First-principles data

Q: What does r²SCAN ΔSCF give for a Ga atom (neighbours O at 1.88, 1.92, 2.00 and 2.14 Å; H at 1.60 Å; nearest metal Ga at 3.06 Å; 1.6 Å from the defect) at interstitial H (charge -1; as H on metal; nearest metals Ga at 1.6 Å, Ga at 2.6 Å, In at 2.7 Å, Zn at 2.9 Å and Ga at 3.0 Å) in InGaZnO4 in the amorphous state (remark: not checked against measurements; a learned potential made the glass; usually not the lowest form at this charge; without the cell's charged background, about 0.2 eV higher per unit of positive charge)?
A: The ΔBE(Ga 2p) relative to the Ga mean in the defect-free film is -0.47 eV.

Q: What does r²SCAN ΔSCF give for Sc_Ga in β-gallium(III) oxide [C2/m, monoclinic] (charge 0, on the Ga site with 6 O at 1.94 to 2.07 Å, atom: Ga with 6 O at 1.95 to 2.07 Å, 4.6 Å from the defect) (remark: such values missed their lab check, which had only other elements)?
A: The Ga 2p core-level shift relative to the same site in the perfect crystal is 0.03 eV, the Ga 2p core-level shift with respect to the site-averaged pristine bulk value is -0.01 eV, the initial-state Ga 2p binding-energy shift with respect to the corresponding site in the pristine crystal is 0.04 eV and the final-state term of the Ga 2p CLS (referenced to the equivalent site in the defect-free bulk) is -0.01 eV.